Calculated properties

| compound | system | functional | remark | thermochemical threshold at 0 K [eV] |
|---|---|---|---|---|
| gas-phase dissociative ionization e⁻ + Ta(NEtMe)3 → Ta(NEtMe)2⁺ (rearranged) + NEtMe + 2 e⁻ | - | r2SCAN-D4//ωB97X-D3(BJ) | not checked against measurements; a ground state's spin is unsure | 8.77 |
| gas-phase dissociative ionization e⁻ + nPrNH2 → NH2CH2CH2⁺ (rearranged) + CH3 + 2 e⁻ | parent molecule: propylamine | r2SCAN-D4//ωB97X-D3(BJ) | - | 8.76 |
| gas-phase dissociative electron attachment e⁻ + Mo(iPrCp)2H2 → Mo(iPrCp)2H⁻ + H | - | ωB97M-V//ωB97X-D3(BJ) | not checked against measurements | 2.09 |
| gas-phase dissociative electron attachment e⁻ + AlH2(NMe2) → AlH2 + NMe2⁻ | - | ωB97M-V//ωB97X-D3(BJ) | not checked against measurements | 3.65 |
| gas-phase ion-pair formation e⁻ + aniline → Ph⁺ + NH2⁻ + e⁻ | - | B2GP-PLYP-D3(BJ)//ωB97X-D3(BJ) | not checked against measurements | 11.93 |
| dissociative electron attachment to gas-phase RuO2Br2 yielding RuO2Br⁻ + Br | - | ωB97M-V//ωB97X-D3(BJ) | not checked against measurements | -1.76 |
| gas-phase dissociative electron attachment e⁻ + CoCp(CO)(NH3) → Co(CO)(NH3) + Cp⁻ | - | B2GP-PLYP-D3(BJ)//ωB97X-D3(BJ) | not checked against measurements; the double hybrid and the other functionals disagree; a ground state's spin is unsure; spin-contaminated | 0.12 |
| gas-phase dissociative electron attachment e⁻ + InCl(OMe) → In(OMe) + Cl⁻ | - | r2SCAN-D4//ωB97X-D3(BJ) | not checked against measurements | -1.34 |
| gas-phase dissociative electron attachment e⁻ + SnMe2I2 → SnMeI2 + CH3⁻ | - | CCSD(T)//ωB97X-D3(BJ) | not checked against measurements | 2.76 |
| gas-phase EI fragmentation MoO2Cl2(OH2) + e⁻ → [MoO2Cl(OH2)]⁺ + Cl + 2e⁻ | - | r2SCAN-D4//ωB97X-D3(BJ) | not checked against measurements | 11.35 |
| gas-phase EI fragmentation InClBr + e⁻ → [InBr]⁺ + Cl + 2e⁻ | - | r2SCAN-D4//ωB97X-D3(BJ) | not checked against measurements | 11.27 |
| gas-phase ion-pair formation e⁻ + SnH2Et → SnHEt⁺ + H⁻ + e⁻ | - | ωB97M-V//ωB97X-D3(BJ) | not checked against measurements | 9.11 |
| Br⁻ formation from gaseous ZnHBr by electron-induced ion-pair dissociation, leaving ZnH⁺ | - | B2GP-PLYP-D3(BJ)//ωB97X-D3(BJ) | not checked against measurements | 8.66 |
| the gas-phase ion-pair formation e⁻ + Ru(EtCp)Et → Ru(EtCp)⁺ + C2H5⁻ + e⁻ | - | PBE0-D3(BJ)//ωB97X-D3(BJ) | not checked against measurements | 8.98 |
| gas-phase dissociative ionization e⁻ + SiHEt2 → SiHEt⁺ + C2H5 + 2 e⁻ | - | CCSD(T)//ωB97X-D3(BJ) | not checked against measurements | 10.68 |
| As⁺ production in the gas phase through e⁻ + AsBr → As⁺ + Br + 2e⁻ | - | ωB97M-V//ωB97X-D3(BJ) | not checked against measurements; an atom's spin-orbit lowering may be too small | 12.18 |
| the gas-phase dissociative electron attachment e⁻ + CrOCl2 → CrOCl + Cl⁻ | - | B2GP-PLYP-D3(BJ)//ωB97X-D3(BJ) | not checked against measurements; spin-contaminated | 0.49 |
| electron-induced dipolar dissociation (DD) of an isolated Si(SiH3) molecule into Si⁺ and [SiH3]⁻ | - | r2SCAN-D4//ωB97X-D3(BJ) | not checked against measurements | 9.43 |
| the gas-phase dissociative ionization e⁻ + BH2(NHMe) → BH2⁺ + NHMe + 2 e⁻ | - | CCSD(T)//ωB97X-D3(BJ) | not checked against measurements | 14.07 |
| the gas-phase dissociative ionization e⁻ + CH2CN → CN + CH2⁺ + 2 e⁻ | parent molecule: cyanomethyl radical | B2GP-PLYP-D3(BJ)//ωB97X-D3(BJ) | not checked against measurements | 16.26 |
| dissociative electron attachment to gas-phase O2CH yielding CO2⁻ + H | parent molecule: the neutral radical of the formato ligand | PBE0-D3(BJ)//ωB97X-D3(BJ) | not checked against measurements | 0.01 |
| dissociative (e,2e) reaction of gas-phase YOF leading to neutral YO and the F⁺ ion | - | PBE0-D3(BJ)//ωB97X-D3(BJ) | not checked against measurements | 23.22 |
| free-electron attachment to vapor-phase NCl2Br releasing one bromine atom and leaving NCl2⁻ as a loosely bound adduct of its fragments | - | PBE0-D3(BJ)//ωB97X-D3(BJ) | not checked against measurements | -1.10 |
| gas-phase ion-pair formation e⁻ + YH(OEt)2 → YH(OEt)⁺ + OEt⁻ + e⁻ | - | B2GP-PLYP-D3(BJ)//ωB97X-D3(BJ) | not checked against measurements | 9.00 |
| gas-phase dissociative electron attachment e⁻ + BCl2(Me-amd) → BCl(Me-amd) + Cl⁻ | Me-amd: N,N'-dimethylacetamidinato | PBE0-D3(BJ)//ωB97X-D3(BJ) | not checked against measurements | 0.87 |
| gas-phase dissociative ionization e⁻ + SiPh(OMe)2 → SiPh(OMe)⁺ + OCH3 + 2 e⁻ | - | r2SCAN-D4//ωB97X-D3(BJ) | not checked against measurements | 10.70 |
| the gas-phase dissociative ionization e⁻ + SiCl3(OMe) → SiCl2(OMe) + Cl⁺ + 2 e⁻ | - | CCSD(T)//ωB97X-D3(BJ) | not checked against measurements | 17.74 |
| dissociative electron attachment to gas-phase La(SH) giving La⁻ + SH | - | PBE0-D3(BJ)//ωB97X-D3(BJ) | not checked against measurements; an atom's spin-orbit lowering may be too small | 3.40 |
| gas-phase dissociative ionization e⁻ + RhCp(CO)(PMe3) → RhCp(CO) + PMe3⁺ + 2 e⁻ | - | ωB97M-V//ωB97X-D3(BJ) | not checked against measurements; a ground state's spin is unsure | 10.26 |
| the gas-phase ion-pair formation e⁻ + PHCl → PH⁺ + Cl⁻ + e⁻ | - | CCSD(T)//ωB97X-D3(BJ) | not checked against measurements | 9.83 |
| gas-phase dissociative electron attachment e⁻ + SiMeI3 → SiMeI2 + I⁻ | - | ωB97M-V//ωB97X-D3(BJ) | not checked against measurements | 0.11 |
| Ru(CO)4 + F⁻ channel of DEA to gaseous RuF(CO)4 | - | PBE0-D3(BJ)//ωB97X-D3(BJ) | not checked against measurements | 0.17 |